Simulation summary

1. Mo3Si (Pm-3n), Os migration by the interstitial mechanism: r2SCAN (remark: not checked against measurements; a lower, disordered structure isn't counted) migration barrier (in all three dimensions) 1.17 eV, solution energy at the highest saddle (against bulk Os) 8.25 eV, energy of the true interstitial above the lowest form, where it takes a host atom's site 0.13 eV, migration barrier as a true interstitial, never resting on a host atom's site 1.17 eV
2. gas-phase insertion TaH3Cp2 + SiH2 → TaH2(SiH3)Cp2: PW6B95-D3(BJ)//ωB97X-D3(BJ) (remark: the same calculation in ωB97M-V missed its lab check on transition metals' reaction enthalpies) reaction enthalpy at 298 K -277.5 kJ/mol
3. adsorbate-free Ni(111) surface, ordered monolayer of the sulfonic acid C8H18O3S (R-SO3H → RSO3* + ½ H2, R = octyl), 3.85 molecules/nm², 1 per cell: rev-vdW-DF2 (remark: not checked against measurements) reaction energy per molecule (from the uncoated surface and the gas, negative if favourable) -1.59 eV, reaction energy per area (from the uncoated surface and the gas, negative if favourable) -6.1 eV/nm², work function of the uncoated surface 5.37 eV
4. bare Cu(111) slab, surface Cu atom (bonded to 9 Cu, and to O of the adsorbate; 0.1 Å above the adsorbate-free surface's top heavy atom) beside intact adsorbed PO(OMe)3, at a coverage of 1.14/nm²: PBEsol ΔSCF on r²SCAN+rVV10 geometries (remark: its lab check passed, but had no case like this) core-level Cu 2p3/2 binding energy (from the Fermi level, calibrated to one measured line) 932.42 eV, core-level Cu 2p3/2 binding-energy shift (relative to the substrate's own line) -0.39 eV
5. CH3OH adsorbed on Ir(111) precovered with 1.9 hfac per nm², 1.61 nm² cell, hfac: hexafluoroacetylacetonate: RPBE//rev-vdW-DF2 (remark: the same calculation in rev-vdW-DF2 missed its lab check on clean surfaces; the clean surface's cell may differ in width) change in adsorption energy from the clean surface (positive if weaker) 0.31 eV
6. hydroxylated monoclinic ZrO2(-111), with 2.3 terminal OH, 2.3 bridging OH and 2.3 H2O per nm², C atom (in C9H24HfN3; bonded to 2 H, N and C; one of 3 alike) of the adsorbed product of the step O-H* + Hf(NEtMe)4 → O-Hf(NEtMe)3* + HNEtMe, coverage 0.75 per nm²: PBEsol ΔSCF on r²SCAN+rVV10 geometries (remark: not checked against measurements; the product may have lower forms) core-level C 1s binding-energy shift (relative to C bonded to 2 H, N and C in gaseous Hf(NEtMe)4) -0.81 eV
7. a-InGaZnO (In:Ga:Zn = 3:2:1), O atom (of a hydroxyl; neighbours Ga at 1.95 Å (which has 4 O), In at 2.20 Å (5 O), In at 2.35 Å (6 O); H at 0.990 Å; 0.99 Å from the defect) at interstitial H (charge +1; as a hydroxyl; nearest metals Ga at 2.4 Å, In at 2.5 Å, In at 2.8 Å, In at 2.9 Å and In at 3.0 Å), broadening width 1 eV, energies corrected to reproduce the experimental peak in ZnO: r²SCAN with half a core hole (remark: not checked against measurements; a learned potential made the glass) peak cross-section of the O K-edge absorption (the only peak) 1.31 Mb
8. clean InP(110), Si atom (bonded to N and 3 C) of intact adsorbed SiMe3(NMe2), at a coverage of 0.68/nm²: HSE06 ΔSCF on r²SCAN+rVV10 geometries (remark: its lab check passed, but had no case like this) core-level Si 2p3/2 binding energy (from the vacuum level of the adsorbate-free surface, calibrated to one measured line) 106.08 eV
9. a-Ga-Zn-O (cation ratio Ga:Zn = 1:2), O atom (bonded to 1 Ga and 3 Zn; 2.89 Å from the defect) at interstitial H (charge -1; as a hydroxyl; nearest metals Ga at 2.4 Å, Ga at 2.6 Å, Zn at 2.6 Å, Zn at 2.8 Å and Zn at 3.0 Å): HSE06 on r²SCAN geometries (remark: such values missed their lab check; a learned potential made the glass; metals trap two of the electrons, and in HSE06 such forms are almost never as stable as charge +1) quadrupole coupling C_Q of ¹⁷O 1.55 MHz
10. wurtzite GaN co-doped with Ca (8.33% of cation sites) and Zr (8.33% of cation sites), film orientation (0001), biaxial strain +2%, one Ga40Ca4Zr4N48 SQS, switching path: uniform, via layered hexagonal: LDA (remark: the same calculation in r2SCAN+rVV10 missed its lab check; real films switch at far lower fields) intrinsic coercive field from the path's steepest slope (forward) 27.7 MV/cm, intrinsic coercive field from the path's steepest slope (backward) 27.1 MV/cm
11. clean RuAl(110) surface, ordered monolayer of the alkyne C6H10 (R-C≡CH → RCC* + ½ H2, R = butyl), 3.99 molecules/nm², 1 per cell: optB88-vdW on rev-vdW-DF2 geometries (remark: this kind of calculation missed its lab check; r2SCAN+rVV10's magnetism here may be an artefact; such changes were mostly too negative; noisy by about 0.05 eV) change in work function on coating -0.72 eV
12. cubic indium oxide, ruthenium dopant on an indium site (Ru_In), charge +1, spin 1, on the In site with 6 O at a mean 2.18 Å, about Ci symmetry, nucleus: In with 6 O at 2.12 to 2.29 Å, 3.34 Å from the atom with the most spin, mean of 2 alike: HSE06 (remark: the sign means little, as η is near 1) quadrupole coupling eQVzz/h of ¹¹⁵In -134 MHz, field-gradient asymmetry η 0.90